Calculated properties

PBEsol run on rhombohedral Ni-Cu-Al compound NiCu2Al (R3m), (11-20) surface, 6.5-Å-thick slab finished: near-Fermi-level density of states (DOS, window half-width ≈ 0.2 eV) = 0.611 states/eV per atom
MS-PBEl run on PdGeTe (P213), neutral Pd vacancy, 24-atom cell finished: near-Fermi-level density of states (DOS, window half-width ≈ 0.4 eV) = 0.339 states/eV per atom
MACE-MPA-0 (machine-learned potential) run on La6C2BiSb (Fm-3m) finished: modulus of rigidity (Hill average) = 24.02 GPa, Hill-averaged Young's modulus = 62.83 GPa, ω_max(Γ) of the simulation cell = 278.4 1/cm, energy relative to the composition-weighted average of La3CSb and La3CBi in their Pm-3m forms = 1.588 meV per atom, νH = 0.308, polycrystalline longitudinal sound velocity = 3.460 km s⁻¹
r2SCAN run on tetragonal U-Rh-In compound U2Rh2In (P4/mbm), (1 0 0) surface, 3.8-Å-thick slab (remark: doubtful: it includes the strain energy of another functional's geometry) finished: surface formation energy = 1.6 J/m²